DFT results

## PtTi8 [#139], on the lattice of Hf8Pt
SCAN+rVV10 results
density of electronic states g(E) within roughly 0.2 eV on either side of the Fermi level: 2.195 states/eV per atom

## CuAgSrBaO4 [#47], +3.6% shear strain between [100] and [001]
DFT-r2SCAN results
density of electronic states g(E) within roughly 0.2 eV on either side of the Fermi level: 0.159 states/eV per atom
energy relative to the unstrained structure: 2.470 meV per atom
shearing stress: 1.469 GPa

## Pb2Mg2CsAs3 [#47]
AM05 results
density of electronic states g(E) within roughly 0.2 eV on either side of the Fermi level: 0.133 states/eV per atom

## La5As4Bi [I4/mmm]
DFT-r2SCAN results
density of electronic states g(E) within roughly 0.2 eV on either side of the Fermi level: 0.058 states/eV per atom

## Nb7Ge [#139], +3% uniaxial strain along [110]
SOGGA results
density of electronic states g(E) within roughly 0.2 eV on either side of the Fermi level: 1.145 states/eV per atom

## Ni5Mo [#189], at 20 GPa
WC results
density of electronic states g(E) within roughly 0.2 eV on either side of the Fermi level: 1.055 states/eV per atom

## As4Te3 [#166], -0.8% biaxial strain in the (0001) plane
DFT-PBEsol results
remark: doubtful
density of electronic states g(E) within roughly 0.2 eV on either side of the Fermi level: 0.121 states/eV per atom

## Al2NbV3N2 [#156], +3% biaxial strain in the (11-20) plane
DFT-PBEsol results
density of electronic states g(E) within roughly 0.2 eV on either side of the Fermi level: 0.653 states/eV per atom
energy relative to the unstrained structure: 25.84 meV per atom
half-trace of the in-plane stress tensor (compression negative): 10.91 GPa

## GaZnHf4N2 [#187]
WC results
density of electronic states g(E) within roughly 0.2 eV on either side of the Fermi level: 0.308 states/eV per atom

## A15 PtCr3
HISS results
density of electronic states g(E) within roughly 0.2 eV on either side of the Fermi level: 1.002 states/eV per atom

## Cu2LaMg [#225]
DFT-r2SCAN results
density of electronic states g(E) within roughly 0.2 eV on either side of the Fermi level: 0.814 states/eV per atom
average Fermi velocity: 4.146 10⁵ m/s

## TiSc2Mg2 [#139], +0.75% shear strain between [001] and [110]
DFT-PBEsol results
density of electronic states g(E) within roughly 0.2 eV on either side of the Fermi level: 0.870 states/eV per atom
energy relative to the unstrained structure: 0.221 meV per atom
shearing stress: 0.447 GPa

## AgAuHf [#107]
DFT-HSE06 results
density of electronic states g(E) within roughly 0.2 eV on either side of the Fermi level: 0.318 states/eV per atom
average Fermi velocity: 2.289 10⁵ m/s

## CuTiSc [#65]
optB88-vdW results
density of electronic states g(E) within roughly 0.2 eV on either side of the Fermi level: 1.485 states/eV per atom
largest atomic spin magnetic moment: 0.000 μ_B

## CoRhMnSi [#216], -3% biaxial strain in the (001) plane, other dimensions held
DFT-PBEsol results
density of electronic states g(E) within roughly 0.2 eV on either side of the Fermi level: 0.370 states/eV per atom
average Fermi velocity: 4.593 10⁵ m/s
spin polarization near EF: 32.55 %
largest atomic spin magnetic moment: 3.219 μ_B
magnetocrystalline anisotropy energy E_MCA (positive favors an easy axis): 0.051 meV per atom
uniaxial magnetocrystalline anisotropy constant Ku (positive for easy axis): 0.724 MJ/m³

## Nb2Ta2CN3 [#8], -3% uniaxial strain along [100], other dimensions held
DFT-PBEsol results
density of electronic states g(E) within roughly 0.2 eV on either side of the Fermi level: 0.300 states/eV per atom
energy relative to the unstrained structure: 20.64 meV per atom
uniaxial stress (+ tensile, − compressive): -21.26 GPa

## Rh2CrCa [#123]
DFT-r2SCAN results
density of electronic states g(E) within roughly 0.2 eV on either side of the Fermi level: 0.687 states/eV per atom
average Fermi velocity: 3.978 10⁵ m/s
spin polarization near EF: 35.14 %
Hill shear modulus: 46.57 GPa
Hill-averaged Young's modulus: 123.1 GPa
elastic tensor component C11: 175.5 GPa

## GaLi2Ca [#225]
DFT-PBEsol results
density of electronic states g(E) within roughly 0.2 eV on either side of the Fermi level: 0.725 states/eV per atom
average Fermi velocity: 3.559 10⁵ m/s
Hill shear modulus: 14.55 GPa
Hill-averaged Young's modulus: 37.78 GPa
VRH Poisson's ratio: 0.298
aggregate compressional wave velocity VP: 4.356 km/s

## Cu4Co3Hf3 [#156], on the lattice of Ti3Co3Cu4
optPBE-vdW results
density of electronic states g(E) within roughly 0.2 eV on either side of the Fermi level: 0.747 states/eV per atom
spin polarization near EF: -38.14 %
largest atomic spin magnetic moment: 1.569 μ_B

## NbK2Cl2Br4 [#12], at 1.5 GPa
MS-B86bl results
density of electronic states g(E) within roughly 0.2 eV on either side of the Fermi level: 0.947 states/eV per atom

## rutile-type ruthenium dioxide
DFT (LDA) results
density of electronic states g(E) within roughly 0.2 eV on either side of the Fermi level: 0.614 states/eV per atom

## GaAg2Ca3 [#123], +2% biaxial strain in the (100) plane, other dimensions held
DFT-PBEsol results
density of electronic states g(E) within roughly 0.2 eV on either side of the Fermi level: 0.619 states/eV per atom
energy relative to the unstrained structure: 5.940 meV per atom
half-trace of the in-plane stress tensor (compression negative): 1.883 GPa

## Cr3Fe [Cmcm], -1.6% biaxial strain in the (001) plane
MVS results
remark: doubtful: the cells may be in different spin or electronic states, so their differences needn't come from the stated change
density of electronic states g(E) within roughly 0.2 eV on either side of the Fermi level: 0.671 states/eV per atom

## L10 NiFe, -1.2% uniaxial strain along [001]
DFT-r2SCAN results
density of electronic states g(E) within roughly 0.2 eV on either side of the Fermi level: 0.583 states/eV per atom
average Fermi velocity: 5.132 10⁵ m/s
spin polarization near EF: -51.25 %
largest atomic spin magnetic moment: 2.847 μ_B
expt.: unstrained Fe0.5Ni0.5 (alloy, Fm-3m): ordered moment = 2.6 μB (for Fe, neutron diffraction and magnetometry)